r2SCAN+rVV10 predicts that tetragonal (P4mm) PbZr₀.₅Ti₀.₅O₃(001) sandwiched between short-circuited V(001) electrodes (16 cation planes thick, ending in (Zr,Ti)O2 below and PbO above, ordered alloy, bcc V strained to fit the film, single domain, polarized toward the top interface, planes counted from the interface that the polarization points away from) (remark: not checked against measurements; the electrode is strained by up to 5.3%) has a Fermi-level density of states of cation layer 13 of 0.0014 per eV per cation, a Fermi-level density of states of cation layer 14 of 0.013 per eV per cation, a Fermi-level density of states of cation layer 15 of 0.041 per eV per cation and a Fermi-level density of states of cation layer 16 of 0.27 per eV per cation.

r2SCAN+rVV10 predicts that tetragonal (P4mm) BaTiO₃(001) sandwiched between short-circuited Cr(001) electrodes (16 cation planes thick, ending in TiO2 below and BaO above, bcc Cr strained to fit the film, abrupt single-domain model, polarized away from the top interface, reached by spontaneous reversal from the opposite polarity, planes counted from the interface that the polarization points away from) (remark: not checked against measurements) has a Fermi-level density of states of cation layer 13 of 0.0024 per eV per cation, a Fermi-level density of states of cation layer 14 of 0.17 per eV per cation, a Fermi-level density of states of cation layer 15 of 0.011 per eV per cation and a Fermi-level density of states of cation layer 16 of 0.40 per eV per cation.

r2SCAN+rVV10 predicts that tetragonal (P4mm) PbTiO₃(001) sandwiched between short-circuited Pt(001) electrodes (17 cation planes thick, ending in TiO2, fcc Pt strained to fit the film, abrupt single-domain model, with Al in place of all the outermost cations at its top interface, polarized toward the top interface, reached by spontaneous reversal from the opposite polarity, planes counted from the interface that the polarization points away from) (remark: not checked against measurements) has a Fermi-level density of states of cation layer 13 of 0.0047 per eV per cation, a Fermi-level density of states of cation layer 14 of 0.0012 per eV per cation, a Fermi-level density of states of cation layer 15 of 0.12 per eV per cation, a Fermi-level density of states of cation layer 16 of 0.031 per eV per cation and a Fermi-level density of states of cation layer 17 of 0.0020 per eV per cation.